Sc4AlGaN6 [C2/m], +2.4% biaxial strain in the (001) plane, other dimensions held by PBEsol -> hole mass (harmonic mean over directions) 0.429 m_e, energy relative to the unstrained cell 19.54 meV/atom, mean in-plane stress, positive in tension 11.85 GPa
Ba3Ti2SnO9 [Pmm2], +4.5% uniaxial strain along [010] by PBEsol (remark: doubtful) -> hole mass (harmonic mean over directions) 1.167 m_e
AlB3N4 [Pmm2], at 1.5 GPa by GFN1-xTB (tight binding) (remark: doubtful: it relaxed to a cell whose proportions differ from the given one's by over 8%) -> hole mass (harmonic mean over directions) 1.341 m_e
Rb2BiNbO6 [Fm-3m] by rSCAN (remark: doubtful) -> hole mass (harmonic mean over directions) 1.444 m_e
n = 2 Ruddlesden–Popper Sr3Ti2O7 by r2SCAN -> hole mass (harmonic mean over directions) 1.422 m_e
ordered W0.5Mo0.5S2 [P-6m2], -2.4% biaxial strain in the (0001) plane by LDA (VWN) -> hole mass (harmonic mean over directions) 0.794 m_e
BaCaTi2O6 [I-42m] by MS2 (remark: doubtful) -> hole mass (harmonic mean over directions) 1.238 m_e
AlTaO4 [P-4m2], at 8 GPa by PBE (remark: doubtful) -> hole mass (harmonic mean over directions) 1.045 m_e
Zr2O3S [Pmm2] by PBE (remark: doubtful) -> hole mass (harmonic mean over directions) 1.302 m_e
ScAl5N6 [C2/m], -2% uniaxial strain along [010] by PBEsol -> hole mass (harmonic mean over directions) 0.604 m_e, energy relative to the unstrained cell 5.673 meV/atom, uniaxial stress, positive in tension -10.36 GPa
Ga4Te2SeS [P3m1] by PBE+D3(BJ) -> hole mass (harmonic mean over directions) 0.288 m_e
In2Ga4Se3S3, sheet by PBE -> hole mass (harmonic mean over directions) 2.627 m_e
CaMg2PBi [P3m1] by PBEsol -> hole mass (harmonic mean over directions) 0.204 m_e, shear modulus (Hill average) 30.27 GPa, Young's modulus (Hill average) 74.83 GPa, elastic constant C11 87.37 GPa, elastic constant C12 34.75 GPa
ZrSn2S6 [C2/m], -2.25% biaxial strain in the (001) plane by PBEsol -> hole mass (harmonic mean over directions) 0.463 m_e
GeSiP2O [Cc] by r2SCAN -> hole mass (harmonic mean over directions) 0.667 m_e
W2MoO9 [Cmmm] by vdW-DF2 (remark: doubtful: the gap is so narrow that the bands may be inverted) -> hole mass (harmonic mean over directions) 1.929 m_e